First-principles data

Calculations on a (10-10) slab of Ta5Mo [P-3m1] (8.0-Å-thick slab) with DFT (LDA) yield a vacuum work function of 3.6 eV.
Calculations on a neutral S vacancy (VS) in ordered Mg0.5Cd0.5S0.5Te0.5 [Pmm2] (32 atoms/cell) with r2SCAN+D3(BJ)-ATM yield a calculated largest energy gap near the Fermi level of 1.754 eV and a calculated energy of the lowest unoccupied state relative to the highest occupied state of 1.754 eV.
Calculations on CaTlInPbBr6 [R3] with SevenNet-0 (machine-learned potential) yield a formation enthalpy of -1.3 eV atom⁻¹.
Calculations on a (10-11) slab of MnPt2Al4 [R-3m] (10.8-Å-thick slab) with DFT (r2SCAN) yield a mean density of states in a window of roughly ±0.2 eV centred on E_F of 0.416 states/eV per atom, a spin polarisation near the Fermi level of -16.45 % and a maximum spin magnetic moment on a single atom of 3.728 μ_B.